SSeSi, sheet, bilayer, 180° twist, Se on top of Si by HSE06@PBE (remark: doubtful) => ionization potential 6.34 eV
Sb2Se2Te, sheet, bilayer, 180° twist, Se on top of Te by DFT-LDA => ionization potential 5.23 eV
InS, sheet, two layers, parallel, S over S by PBE+D3(BJ) => ionization potential 6.19 eV
MoSe2, sheet, bilayer, 180° twist, Se on top of Mo by PBE+D2 => ionization potential 5.06 eV